[r2SCAN meta-GGA] zinc aluminum phosphide (ZnAlP₃) (Pnn2, orthorhombic): net magnetization = 0.0 μB per atom
[DFT (PBEsol)] magnesium hafnium bismuth nitride (Mg₈Hf₃BiN₂) (P3̄m1, trigonal): net magnetization = 0.0 μB per atom
[r2SCAN meta-GGA] yttrium hafnium zirconium nitride (YHf₂ZrN₅) (Cmcm, orthorhombic): net magnetization = 0.0 μB per atom
[r2SCAN meta-GGA] TaCo intermetallic (Pnma, orthorhombic): net magnetization = 0.0 μB per atom